According to DFT-HSE06, CuC2N3 (Pnma) (-1% biaxial strain in the (001) plane) (remark: doubtful: it relaxed to a cell whose proportions differ from the given one's by over 8%) has a calculated smallest direct gap of 4.701 eV, an elastic strain energy of 0.896 meV per atom and a mean in-plane stress (negative in compression) of -0.294 GPa.